{"formula": "Sc4RhNi2", "sg": "R-3m", "case": "(0001) surface, 21.6 Å film", "xc": "r2SCAN", "mean nearest-neighbour distance [Å]": 2.694, "film thickness measured between the outermost atomic centers [Å]": 19.95, "minimum interatomic distance [Å]": 2.661}
{"formula": "Y2CS", "sg": "P63/mmc", "case": "(11-20) surface, 9.2 Å film", "xc": "HSE06", "mean nearest-neighbour distance [Å]": 2.454, "film thickness measured between the outermost atomic centers [Å]": 7.806, "minimum interatomic distance [Å]": 2.297}
{"formula": "CsTl2NbTe4", "sg": "I-42m", "case": "(100) surface, 8.2 Å film", "xc": "HSE06", "mean nearest-neighbour distance [Å]": 2.918, "film thickness measured between the outermost atomic centers [Å]": 7.685, "minimum interatomic distance [Å]": 2.568}
{"formula": "zinc-blende AlAs", "sg": "F-43m", "case": "(110) surface, 16.1 Å film", "xc": "r2SCAN", "mean nearest-neighbour distance [Å]": 2.442, "film thickness measured between the outermost atomic centers [Å]": 14.48, "minimum interatomic distance [Å]": 2.417}
{"formula": "Zn4Ba3Ge2", "sg": "C2/m, no. 12", "case": "(1 1 0) surface plane, 16.5 Å film", "xc": "r2SCAN", "mean nearest-neighbour distance [Å]": 2.785, "film thickness measured between the outermost atomic centers [Å]": 15.57, "minimum interatomic distance [Å]": 2.396}
{"formula": "orthorhombic gersdorffite (nickel arsenic sulfide)", "case": "(1 0 0) surface plane, 11.2 Å film", "xc": "r2SCAN", "mean nearest-neighbour distance [Å]": 2.294, "film thickness measured between the outermost atomic centers [Å]": 9.904, "minimum interatomic distance [Å]": 2.273}
{"formula": "Zr2Hf", "sg": "P6/mmm, no. 191", "case": "(10-10) surface plane, 8.6 Å film", "xc": "r2SCAN", "mean nearest-neighbour distance [Å]": 2.922, "film thickness measured between the outermost atomic centers [Å]": 7.117, "minimum interatomic distance [Å]": 2.820}
{"formula": "Cr2W", "sg": "P6_3/mmc, no. 194", "case": "(10-10) surface plane, 4.1 Å film", "xc": "r2SCAN", "mean nearest-neighbour distance [Å]": 2.282, "film thickness measured between the outermost atomic centers [Å]": 2.213, "minimum interatomic distance [Å]": 2.173}
{"formula": "Co2Pt2Cu", "sg": "Imm2", "case": "(110) surface, 8.5 Å film", "xc": "PBEsol", "mean nearest-neighbour distance [Å]": 2.471, "film thickness measured between the outermost atomic centers [Å]": 6.518, "minimum interatomic distance [Å]": 2.407}
{"formula": "SnRuCe", "sg": "C2/m, no. 12", "case": "(0 0 1) surface plane, 4.8 Å film", "xc": "r2SCAN", "mean nearest-neighbour distance [Å]": 2.317, "film thickness measured between the outermost atomic centers [Å]": 2.684, "minimum interatomic distance [Å]": 2.149}
{"formula": "NiSbTe", "sg": "P213", "case": "(110) surface, 8.9 Å film", "xc": "r2SCAN", "mean nearest-neighbour distance [Å]": 2.506, "film thickness measured between the outermost atomic centers [Å]": 8.351, "minimum interatomic distance [Å]": 2.422}
{"formula": "ordered MoSe1.5Te0.5", "sg": "Pm, no. 6", "case": "2D sheet, 1 layer", "xc": "r²SCAN+D3(BJ)", "mean nearest-neighbour distance [Å]": 2.567, "vertical distance between the top and bottom atoms [Å]": 3.704, "length of lattice vector a [Å]": 3.310, "lattice parameter b [Å]": 6.079}
{"formula": "CrIr2", "sg": "Cmcm", "case": "(001) surface, 4.2 Å film", "xc": "r2SCAN", "mean nearest-neighbour distance [Å]": 2.471, "film thickness measured between the outermost atomic centers [Å]": 2.126, "minimum interatomic distance [Å]": 2.462}
{"formula": "MgPd3Au3", "sg": "P63/m", "case": "(10-11) surface, 7.6 Å film", "xc": "r2SCAN", "mean nearest-neighbour distance [Å]": 2.692, "film thickness measured between the outermost atomic centers [Å]": 6.884, "minimum interatomic distance [Å]": 2.603}
{"formula": "La6CN2", "sg": "P-1", "case": "(110) surface, 9.2 Å film", "xc": "PBEsol", "mean nearest-neighbour distance [Å]": 2.421, "film thickness measured between the outermost atomic centers [Å]": 6.756, "minimum interatomic distance [Å]": 2.325}
{"formula": "Cu2NiTi", "case": "(001)-oriented film, about 10 Å thick ({001} on the underlying tetragonal axes), with Al for the outermost Cu", "xc": "PBEsol", "mean nearest-neighbour distance [Å]": 2.530, "vertical distance between the top and bottom atoms [Å]": 9.452, "minimum distance d_min from a substitution site to any atom in the rest of the slab [Å]": 2.652}
{"formula": "InNa4Br5", "case": "(100)-oriented film, about 14 Å thick ({310} on the underlying cubic axes), with K for the outermost Na", "xc": "PBEsol", "mean nearest-neighbour distance [Å]": 2.939, "vertical distance between the top and bottom atoms [Å]": 13.41, "minimum distance d_min from a substitution site to any atom in the rest of the slab [Å]": 3.073}
{"formula": "NaBeP", "sg": "P4/nmm", "case": "(100) surface, 13.1 Å film", "xc": "HSE06", "mean nearest-neighbour distance [Å]": 2.411, "film thickness measured between the outermost atomic centers [Å]": 11.63, "minimum interatomic distance [Å]": 2.121}
{"formula": "RhMg2", "sg": "I4/mmm, no. 139", "case": "(1 1 0) surface plane, 11.2 Å film", "xc": "r2SCAN", "mean nearest-neighbour distance [Å]": 2.639, "film thickness measured between the outermost atomic centers [Å]": 9.043, "minimum interatomic distance [Å]": 2.588}
{"formula": "IrRuSrSi2", "sg": "I-4m2, no. 119", "case": "(1 0 0) surface plane, 6.2 Å film", "xc": "r2SCAN", "mean nearest-neighbour distance [Å]": 2.529, "film thickness measured between the outermost atomic centers [Å]": 4.685, "minimum interatomic distance [Å]": 2.322}
{"formula": "Pt2Co", "sg": "I4/mmm, no. 139", "case": "(1 1 0) surface plane, 9.6 Å film", "xc": "r2SCAN", "mean nearest-neighbour distance [Å]": 2.599, "film thickness measured between the outermost atomic centers [Å]": 7.618, "minimum interatomic distance [Å]": 2.574}
{"formula": "AlZn2Cu5", "sg": "I4/mmm, no. 139", "case": "(1 0 0) surface plane, 5.6 Å film", "xc": "r2SCAN", "mean nearest-neighbour distance [Å]": 2.507, "film thickness measured between the outermost atomic centers [Å]": 3.918, "minimum interatomic distance [Å]": 2.484}
{"formula": "MnRh3Pt", "sg": "P21/m", "case": "(010) surface, 7.6 Å film", "xc": "PBEsol", "remark": "not the ground state", "mean nearest-neighbour distance [Å]": 2.595, "film thickness measured between the outermost atomic centers [Å]": 5.812, "minimum interatomic distance [Å]": 2.556}
{"formula": "PtS2 (platinum disulfide)", "sg": "R-3m, no. 166", "case": "2D sheet, 1 layer", "xc": "HSE06+D3", "mean nearest-neighbour distance [Å]": 2.371, "vertical distance between the top and bottom atoms [Å]": 2.459, "length of lattice vector a [Å]": 3.511}
{"formula": "Co2Fe2Ge", "sg": "R-3m, no. 166", "case": "(0001) surface plane, 12.4 Å film", "xc": "r2SCAN", "mean nearest-neighbour distance [Å]": 2.387, "film thickness measured between the outermost atomic centers [Å]": 11.30, "minimum interatomic distance [Å]": 2.345}
{"formula": "MgBeSe2", "sg": "Cm", "case": "(010) surface, 9.6 Å film", "xc": "HSE06", "mean nearest-neighbour distance [Å]": 2.286, "film thickness measured between the outermost atomic centers [Å]": 8.245, "minimum interatomic distance [Å]": 2.140}
{"formula": "HgPo", "sg": "P3121", "case": "(10-10) surface, 5.3 Å film", "xc": "PBEsol", "mean nearest-neighbour distance [Å]": 2.858, "film thickness measured between the outermost atomic centers [Å]": 5.173, "minimum interatomic distance [Å]": 2.799}
{"formula": "InNi2Zr2", "sg": "Cmmm, no. 65", "case": "(1 1 0) surface plane, 15.0 Å film", "xc": "r2SCAN", "mean nearest-neighbour distance [Å]": 2.553, "film thickness measured between the outermost atomic centers [Å]": 13.60, "minimum interatomic distance [Å]": 2.435}
{"formula": "α-sodium cobalt oxide", "case": "(11-20) surface plane, 5.8 Å film", "xc": "r2SCAN", "remark": "doubtful: the run may have ended in a false, metastable or unconverged electronic or spin state", "mean nearest-neighbour distance [Å]": 1.989, "film thickness measured between the outermost atomic centers [Å]": 5.021, "minimum interatomic distance [Å]": 1.818}
{"formula": "CdBa", "case": "(110)-oriented film, about 9 Å thick, with Y for the outermost Ba", "xc": "PBEsol", "mean nearest-neighbour distance [Å]": 3.294, "vertical distance between the top and bottom atoms [Å]": 5.462, "minimum distance d_min from a substitution site to any atom in the rest of the slab [Å]": 3.158}
{"formula": "BiInO3 (bismuth indate)", "sg": "Pnma, no. 62", "case": "(0 0 1) surface plane, 8.4 Å film", "xc": "HSE06", "mean nearest-neighbour distance [Å]": 2.101, "film thickness measured between the outermost atomic centers [Å]": 7.268, "minimum interatomic distance [Å]": 2.045}
{"formula": "AgAuScY", "sg": "F-43m, no. 216", "case": "(1 1 0) surface plane, 7.4 Å film", "xc": "r2SCAN", "mean nearest-neighbour distance [Å]": 2.915, "film thickness measured between the outermost atomic centers [Å]": 5.126, "minimum interatomic distance [Å]": 2.810}